Compound  Case  Functional  Remark  Electric quadrupole coupling constant C_Q of the O-17 nucleus [MHz]
amorphous InGaZnO4  O atom (bonded to 1 In and 3 Zn; 3.88 Å from the defect) at an O vacancy (charge 0; the missing O was bonded to 1 In, 1 Ga and 1 Zn; nearest metals In at 1.6 Å, Ga at 1.6 Å, Zn at 2.7 Å, Zn at 3.1 Å and Ga at 3.4 Å)  HSE06 on r2SCAN geometries  such values missed their lab check; a learned potential made the glass  -1.15